{"formula": "V solute at the Σ9(114)[1-10] STGB in bcc Mo", "case": "one solute atom per 0.84 nm²", "xc": "RPBE", "remark": "the same calculation in r2SCAN missed its lab check", "min E_seg vs. substitutional solute in bulk Mo (E_seg < 0: segregation favored) [eV]": -0.06}